Simulation summary

r²SCAN gives Ni5ZnAl2 (space group Cmmm) an rms electron velocity at the Fermi level of 4.39 10⁵ m/s, a ħω_p,a of 3.96 eV, a ħω_p,b of 2.68 eV and a plasma frequency for light polarized along c of 2.92 eV.
r²SCAN gives Sr3Ir (space group #62) an rms electron velocity at the Fermi level of 3.49 10⁵ m/s, a ħω_p,a of 1.97 eV, a ħω_p,b of 1.84 eV and a plasma frequency for light polarized along c of 2.55 eV.
r²SCAN predicts that Ti3Ni4Al2 (space group #164) has an rms electron velocity at the Fermi level of 1.68 10⁵ m/s, a ħω_p,a of 2.28 eV, a ħω_p,b of 2.28 eV and a plasma frequency for light polarized along c of 2.31 eV.
r²SCAN gives Mg2Ni2Ge (space group C2/c) an rms electron velocity at the Fermi level of 4.59 10⁵ m/s, a ħω_p,a of 3.42 eV, a ħω_p,b of 3.89 eV and a plasma frequency for light polarized along c of 5.13 eV.
r²SCAN predicts that dizirconium silicide (Zr2Si) (space group #140) has an rms electron velocity at the Fermi level of 4.59 10⁵ m/s.
r²SCAN gives HfZr2O (space group #52) an rms electron velocity at the Fermi level of 3.68 10⁵ m/s, a ħω_p,a of 1.46 eV, a ħω_p,b of 4.29 eV and a plasma frequency for light polarized along c of 2.01 eV.
r²SCAN gives KPb4Se5 (space group C2/m) an rms electron velocity at the Fermi level of 2.34 10⁵ m/s.
r²SCAN predicts that Ba4AlSi3 (space group #38) has an rms electron velocity at the Fermi level of 2.72 10⁵ m/s, a ħω_p,a of 2.11 eV, a ħω_p,b of 1.66 eV and a plasma frequency for light polarized along c of 0.69 eV.
r²SCAN gives RuZn (space group #187) an rms electron velocity at the Fermi level of 7.08 10⁵ m/s, a ħω_p,a of 6.72 eV, a ħω_p,b of 6.72 eV and a plasma frequency for light polarized along c of 6.67 eV.
r²SCAN predicts that Na3Sr3Zn (space group #44) has an rms electron velocity at the Fermi level of 5.03 10⁵ m/s, a ħω_p,a of 3.08 eV, a ħω_p,b of 3.85 eV and a plasma frequency for light polarized along c of 3.39 eV.
r²SCAN gives Sr2CoAl8 (space group #123) an rms electron velocity at the Fermi level of 6.17 10⁵ m/s, a ħω_p,a of 4.69 eV, a ħω_p,b of 4.69 eV and a plasma frequency for light polarized along c of 2.31 eV.
r²SCAN gives Ta2Ge (space group #140) an rms electron velocity at the Fermi level of 3.77 10⁵ m/s.
r²SCAN predicts that B2 CoGa (space group Pm-3m) has an rms electron velocity at the Fermi level of 5.49 10⁵ m/s, a ħω_p,a of 4.61 eV, a ħω_p,b of 4.61 eV and a plasma frequency for light polarized along c of 4.61 eV.
r²SCAN gives τ-MnAl (space group P4/mmm) an rms electron velocity at the Fermi level of 5.04 10⁵ m/s, a ħω_p,a of 3.30 eV, a ħω_p,b of 3.30 eV and a plasma frequency for light polarized along c of 5.44 eV.
r²SCAN gives Y2RuGe2 (space group #12) an rms electron velocity at the Fermi level of 2.52 10⁵ m/s.
r²SCAN predicts that CaNiIn2 (space group #63) has an rms electron velocity at the Fermi level of 6.10 10⁵ m/s, a ħω_p,a of 4.63 eV, a ħω_p,b of 3.71 eV and a plasma frequency for light polarized along c of 5.24 eV.
r²SCAN gives BaPtSi (space group #198) an rms electron velocity at the Fermi level of 5.34 10⁵ m/s, a ħω_p,a of 2.49 eV, a ħω_p,b of 2.49 eV and a plasma frequency for light polarized along c of 2.49 eV.
r²SCAN gives OsAl3 (space group #194) an rms electron velocity at the Fermi level of 7.29 10⁵ m/s, a ħω_p,a of 5.39 eV, a ħω_p,b of 5.39 eV and a plasma frequency for light polarized along c of 2.60 eV.
r²SCAN predicts that TaNb2Au (space group #65) has an rms electron velocity at the Fermi level of 5.29 10⁵ m/s, a ħω_p,a of 5.87 eV, a ħω_p,b of 5.40 eV and a plasma frequency for light polarized along c of 4.56 eV.
r²SCAN gives WC-type ZrSe an rms electron velocity at the Fermi level of 3.31 10⁵ m/s, a ħω_p,a of 1.00 eV, a ħω_p,b of 1.00 eV and a plasma frequency for light polarized along c of 1.21 eV.
r²SCAN gives MoRu3 (space group #187) an rms electron velocity at the Fermi level of 5.22 10⁵ m/s, a ħω_p,a of 7.35 eV, a ħω_p,b of 7.35 eV and a plasma frequency for light polarized along c of 6.34 eV.
r²SCAN gives Sc2CoP (space group #38) an rms electron velocity at the Fermi level of 2.76 10⁵ m/s, a ħω_p,a of 1.83 eV, a ħω_p,b of 3.16 eV and a plasma frequency for light polarized along c of 1.64 eV.
r²SCAN gives Sc2ZrN3 (space group #71) an rms electron velocity at the Fermi level of 8.31 10⁵ m/s, a ħω_p,a of 5.21 eV, a ħω_p,b of 5.73 eV and a plasma frequency for light polarized along c of 5.43 eV.
r²SCAN gives Sc5CN4 (space group #87) an rms electron velocity at the Fermi level of 4.16 10⁵ m/s, a ħω_p,a of 2.71 eV, a ħω_p,b of 2.71 eV and a plasma frequency for light polarized along c of 4.32 eV.
r²SCAN predicts that Ba2In2Bi3 (space group Cmcm) has an rms electron velocity at the Fermi level of 4.37 10⁵ m/s, a ħω_p,a of 2.55 eV, a ħω_p,b of 1.74 eV and a plasma frequency for light polarized along c of 2.77 eV.
r²SCAN predicts that Ni4SnSb12 (space group #204) has an rms electron velocity at the Fermi level of 4.83 10⁵ m/s, a ħω_p,a of 3.85 eV, a ħω_p,b of 3.85 eV and a plasma frequency for light polarized along c of 3.85 eV.
r²SCAN gives luberoite (Pt5Se4) an rms electron velocity at the Fermi level of 4.84 10⁵ m/s, a ħω_p,a of 3.48 eV, a ħω_p,b of 3.40 eV and a plasma frequency for light polarized along c of 2.81 eV.
r²SCAN gives MgW3N4 (space group #221) an rms electron velocity at the Fermi level of 6.10 10⁵ m/s, a ħω_p,a of 6.51 eV, a ħω_p,b of 6.51 eV and a plasma frequency for light polarized along c of 6.51 eV.
r²SCAN predicts that WRh2Zn (space group #225) has an rms electron velocity at the Fermi level of 2.66 10⁵ m/s, a ħω_p,a of 3.79 eV, a ħω_p,b of 3.79 eV and a plasma frequency for light polarized along c of 3.79 eV.
r²SCAN gives Nb3Mo (space group #221) an rms electron velocity at the Fermi level of 4.80 10⁵ m/s, a ħω_p,a of 7.14 eV, a ħω_p,b of 7.14 eV and a plasma frequency for light polarized along c of 7.14 eV.
r²SCAN gives Y2Ga3 (space group I4/mmm) an rms electron velocity at the Fermi level of 7.13 10⁵ m/s, a ħω_p,a of 6.21 eV, a ħω_p,b of 6.21 eV and a plasma frequency for light polarized along c of 3.00 eV.
r²SCAN predicts that Pt5Ge (space group C2/m) has an rms electron velocity at the Fermi level of 2.86 10⁵ m/s, a ħω_p,a of 3.40 eV, a ħω_p,b of 2.90 eV and a plasma frequency for light polarized along c of 2.88 eV.